Simulation summary

## BiY2NaO6 (space group #146)
r2SCAN+SOC results
hole-band spin splitting: 5 meV
conduction-band spin splitting: 0.00 meV

## Ni2La3P2N3 (space group #139)
r²SCAN results
absorption cross section per unit volume of a small sphere in water from 400 to 700 nm: 10 μm²/μm³
absorption cross section per unit volume of a small sphere in water from 700 to 1350 nm: 12 μm²/μm³